DFT results

When the second intermediate in the aqueous cleavage of the Zr-N bond of ZrF3-NH2 (a cluster model of the oxidised surface of a nitride of Zr) by H2O2 (keeping its O-O bond) (3 further explicit waters, etchant at 1 mol/L, a path on which the metal first binds the new group; at this point: with the bond whole and a new group other than water on the metal) is calculated with B3LYP-D4/C-PCM, the distance between the central Zr and the leaving N is 2.383 Å.